{"formula": "Fe3Co4(001) slab", "sg": "I4/mmm", "case": "thickness t = 9.8 Å", "xc": "DFT (r2SCAN)", "remark": "doubtful: it includes the strain energy of another functional's geometry", "surface energy σ [J/m²]": 2.75}
{"formula": "AlB2N3", "sg": "P63/mcm", "case": "sheet, layer count 1", "xc": "rVV10", "valence band maximum below the vacuum level [eV]": 5.48}
{"formula": "Tl2MnGeCl6(10-10) slab", "sg": "R-3", "case": "thickness t = 8.3 Å", "xc": "BEEF-vdW", "remark": "not the ground state", "maximum site-projected spin moment [μB]": 4.363}
{"formula": "ordered Cd0.875Zn0.125Se0.625Te0.375", "sg": "Pm", "case": "substitutional arsenic impurity at the selenium site (As_{Se}) (site 2 of 5), substituted fraction x = 1/10", "xc": "hybrid DFT (HSE06)", "calculated energy separation between the highest filled and lowest empty states [eV]": 0.000}
{"formula": "AlB2-type ZrB2", "xc": "vdW-DF-cx", "density of states within about 0.4 eV of the Fermi energy [states/eV per atom]": 0.105}
{"formula": "ZrPd7As2", "sg": "I4/mmm", "case": "(100) surface, 8.1 Å film", "xc": "hybrid DFT (HSE06)", "calculated band gap [eV]": 0.00}
{"formula": "CaRhNiSi2", "sg": "I-4m2", "case": "neutral rhodium-on-silicon antisite defect (Rh_{Si}), periodic cell with 25 atoms", "xc": "DFT (r2SCAN)", "average outward relaxation of the first-neighbor shell around the defect [Å]": 0.062, "maximum host-atom displacement [Å]": 0.079}
{"formula": "SrNi2F6", "sg": "P-31m", "case": "(11-20) surface, 5.2 Å film", "xc": "hybrid DFT (HSE06)", "magnetic moment per atom [μ_B/atom]": 0.44}
{"formula": "Mo3Ge2Si4", "sg": "I4/mmm", "xc": "PET-OMat-S (machine-learned potential)", "bulk modulus B [GPa]": 185}
{"formula": "FeRuCoNi", "sg": "Fmmm", "xc": "PET-OMat-S (machine-learned potential)", "G_Hill [GPa]": 97.08, "modulus of elasticity (Hill average) [GPa]": 236.5, "max. Γ phonon freq. (computed cell) [1/cm]": 259.1, "energy of mixing ΔE_mix (reference states: Ru2CoNi and Fe2CoNi, both in space group Pmmm) [meV atom⁻¹]": 3.568, "Poisson's ratio (Voigt–Reuss–Hill average)": 0.218, "longitudinal wave velocity of the polycrystalline aggregate [km/s]": 5.254}
{"formula": "HfZrPtAu", "sg": "P4mm", "xc": "r2SCAN+SOC", "density of states within about 0.4 eV of the Fermi energy [states/eV per atom]": 0.702, "energy of mixing ΔE_mix (reference states: HfZrAu2 and HfZrPt2, both in space group P4mm) [meV atom⁻¹]": 18.44}
{"formula": "ordered Ga0.5Al0.5As0.5Sb0.5", "sg": "P-4m2", "case": "neutral vacant aluminum site (Va_{Al}) (next to 4 As), relative to the pure elements, supercell of 32 atoms", "xc": "DFT-PBEsol", "formation energy E_f [eV]": 3.22}
{"formula": "SrRh2Sn2", "sg": "I4/mmm", "xc": "PBEsol+SOC", "density of states within about 0.2 eV of the Fermi energy [states/eV per atom]": 0.441}
{"formula": "Y2Sc2GaN5", "sg": "R3m", "case": "neutral N interstitial, 30-atom cell, from the pure elements", "xc": "PET-OMat-S+D3(BJ) (machine-learned potential)", "formation energy E_f [eV]": 2.12}
{"formula": "CaGa4O7", "sg": "C2/c", "case": "Ir substituting for Ga (site 2 of 2), 1 in 8", "xc": "PBE0", "calculated largest energy gap near the Fermi level [eV]": 2.812, "calculated energy separation between the highest filled and lowest empty states [eV]": 2.812}
{"formula": "Y2IrSi(010) slab", "sg": "Amm2", "case": "thickness t = 6.2 Å", "xc": "r2SCAN+D3(BJ)-ATM+SOC", "remark": "doubtful: it includes the strain energy of another functional's geometry", "surface energy σ [J/m²]": 1.60}
{"formula": "Al3PAs2", "sg": "Pm", "case": "neutral vacant arsenic site (Va_{As}) (site 3 of 4), relative to the pure elements, supercell of 48 atoms", "xc": "revTPSS", "remark": "doubtful: it includes the strain energy of another functional's geometry", "formation energy E_f [eV]": 4.07}
{"formula": "Cs2SrMnBr6", "sg": "P-3m1", "case": "(10-10) surface, 13.3 Å film", "xc": "hybrid DFT (HSE06)", "valence band maximum below the vacuum level [eV]": 6.17}
{"formula": "PbO(001) slab", "sg": "P212121", "case": "thickness t = 13.0 Å", "xc": "MACE-MPA-0 (machine-learned potential)", "surface energy σ [J/m²]": 0.22}
{"formula": "In2Sb4Se4Te5", "sg": "Cm", "case": "sheet, 2 monolayers", "xc": "rVV10", "energy of cleavage [J/m²]": 0.42}
{"formula": "ordered K0.5Li0.5NbO3", "sg": "R3", "xc": "hybrid DFT (HSE06)", "remark": "doubtful", "calculated band gap [eV]": 4.08}
{"formula": "InAl2As3", "sg": "Cmc21", "case": "neutral vacant aluminum site (Va_{Al}), periodic cell with 36 atoms", "xc": "sX-LDA", "calculated largest energy gap near the Fermi level [eV]": 0.836, "maximum site-projected spin moment [μB]": 0.326}
{"formula": "Nb3W5", "sg": "Im-3m", "case": "neutral tungsten-on-niobium antisite defect (W_{Nb}), periodic cell with 32 atoms", "xc": "DFT-PBEsol", "density of states within about 0.4 eV of the Fermi energy [states/eV per atom]": 0.491}
{"formula": "YHfCu4", "sg": "P4/mmm", "xc": "DFT-PBEsol", "density of states within about 0.2 eV of the Fermi energy [states/eV per atom]": 0.444}